First-principles data

RPBE//r²SCAN+rVV10 predicts that the etch step (*Si)2(*SiF)SiF + H2O(g) + H2O(g) → (*Si)2(*SiF)Si(OH) + HF(g) + H2O(g) (H2O replacing F, with a second H2O as the proton's relay) on dimerized Si(100)-(2×1) with one terminal Si-F bond per dimer atom (1.18 nm² cell) (remark: r2SCAN+rVV10 missed its lab check on barriers; the saddle covers only part of the step) has an activation barrier (from the adsorbed state) of 0.44 eV, a transition-state energy (relative to the separated reactants) of 0.32 eV, a reverse barrier (from the adsorbed products) of 0.20 eV and an overall barrier (largest rise from any state to a later one, desorption included) of 0.46 eV.
RPBE//r²SCAN+rVV10 gives the reaction O-SiMe2(NMe2)* + H2O → O-SiMe(NMe2)(OH)* + CH4 (co-reactant's ligand exchange; following O-H* + SiMe2(NMe2)2 → O-SiMe2(NMe2)* + HNMe2; the grafted Si is bonded to one O of the surface) on α-cristobalite SiO2(101) with 4.9 single silanols per nm² (1.63 nm² cell) (remark: r2SCAN+rVV10 missed its lab check on barriers; a higher saddle may lie on the way) an activation barrier (from the adsorbed state) of 2.40 eV, a transition-state energy (relative to the separated reactants) of 2.04 eV and a reverse barrier (from the adsorbed products) of 3.17 eV.